Zn2SiO4-I, magnesium dopant on a zinc site (site 2 of 2), 1 in 12 by r2SCAN → substitution energy E_sub -2.74 eV
Ti2Pd2Ag (No. 127) by OFR2 → electronic DOS in a window of about ±0.2 eV centered on the Fermi energy 0.868 states/eV per atom
SeS7 (No. 1) by rev-vdW-DF2 → theoretical bandgap energy 1.62 eV
In3Te4 (No. 166), bismuth dopant on an indium site (site 1 of 2), 1 in 12 by TM (remark: doubtful: it includes the strain energy of another functional's geometry) → substitution energy E_sub 0.46 eV
BaAl2S4 (No. 125), neutral aluminum interstitial, 28-atom cell by PBE0-1/3 (remark: doubtful) → theoretical widest gap in the density of states around E_F 2.290 eV [lab value: undoped BaAl2S4 (cubic, Pa-3): band gap 4.1 eV]
B2 ScZn (Pm-3m), (110) surface, 7.0 Å film by HSE06 (remark: doubtful: it includes the strain energy of another functional's geometry) → surface formation energy 1.46 J/m²
ordered Hf0.5Zr0.5S1.75Se0.25 (No. 8), two-dimensional structure, 2 layers by HSE12 (remark: doubtful: the k-mesh, or the interpolation on it, may be too coarse) → theoretical bandgap energy 2.02 eV
Hf3RhCoCuAl3 (No. 174), neutral aluminum-on-hafnium antisite, 27-atom cell, from the pure elements by PBEsol → formation enthalpy 0.93 eV